Calculated properties

With SG4, we obtain for Sr4ZnIn in P4/mmm, no. 123 a mean atomic volume of 37.5 Å3/atom.
Calculations on MgTiPt6 in P4/mmm, no. 123 with LDA yield a mean atomic volume of 14.5 Å3/atom.